DFT results

AuPdLaGe2, (100) surface slab, thickness: approx. 9 Å, indexing: ordered cell
functional: MS-PBEl
density of states within about 0.2 eV of the Fermi level: 0.617 states/eV per atom

SrAg5In [I-4m2]
functional: r2SCAN meta-GGA
density of states within about 0.2 eV of the Fermi level: 0.355 states/eV per atom

Mn2Ti7(110) slab [C2/m], film 11.5 angstroms in thickness
functional: HSE06 hybrid DFT
density of states within about 0.2 eV of the Fermi level: 0.526 states/eV per atom

Ga4CuAg(101) slab [P4/mmm], film 3.4 angstroms in thickness
functional: HSE06 hybrid DFT
remark: doubtful
density of states within about 0.2 eV of the Fermi level: 0.353 states/eV per atom

NiPdLaGe2 [P4/nmm]
functional: DFT (PBEsol)
density of states within about 0.2 eV of the Fermi level: 0.605 states/eV per atom
shear modulus (Hill average): 50.39 GPa
Young's modulus (Hill average): 133.2 GPa
elastic constant C11: 196.5 GPa
elastic constant C12: 63.30 GPa
elastic constant C13: 104.8 GPa

AgPtSc(001) slab [P4/nmm], film 8.7 angstroms in thickness
functional: rev-vdW-DF2
density of states within about 0.2 eV of the Fermi level: 0.657 states/eV per atom

Ti5GaSb2 [I4/mcm], (101) surface, 9.2 Å film
functional: HSE06 hybrid DFT
density of states within about 0.2 eV of the Fermi level: 0.550 states/eV per atom

AgBaSi(11-20) slab [P6_3/mmc], film 4.4 angstroms in thickness
functional: HISS
density of states within about 0.2 eV of the Fermi level: 0.619 states/eV per atom